First-principles data

ZnCdHg2S4 (P-42m) was studied in PBEsol, where its electron effective mass equals 0.06 m_e.
The (0001) surface of SnGe (P-6m2) (14.1 Å film, hydrogen-capped) was studied in PBE, where its density of states within about 0.2 eV of the Fermi level equals 0.021 states/eV per atom.
Within r²SCAN, Al$_6$NiRu(11$\bar{2}$0) surface (P$\bar{6}$m2) (6.3 Å film) (remark: doubtful: it includes the strain energy of another functional's geometry) is found to have a surface energy of 1.36 J/m2.
Within PBE, Fe substituting for Al (site 3 of 3) in InAlPSb (P1) (1 in 6) (remark: doubtful) is found to have a substitution energy of 1.66 eV.
ZnMg$_3$O$_4$(11$\bar{2}$0) surface (R$\bar{3}$m) (4.5 Å film) was studied in rigid-ion Morse (force field), where its surface energy equals 2.03 J/m2.
The (010) surface of β-PtI2 (P21/c) (12.8 Å film) was studied in PBEsol, where its mean distance to the nearest neighbour equals 2.577 Å, its distance between the film's outermost nuclei equals 10.84 Å and its shortest distance between two atoms equals 2.524 Å.
Within r²SCAN, t-hafnium(IV) oxide(100) surface (3.6 Å film) is found to have an electron affinity of 2.14 eV. As measured, HfO2 (phase not stated) has an electron affinity of 2.5 eV.
Within PBE+D3(BJ), fcc copper(110) surface (3.8 Å film) is found to have a density of states within about 0.2 eV of the Fermi level of 0.362 states/eV per atom.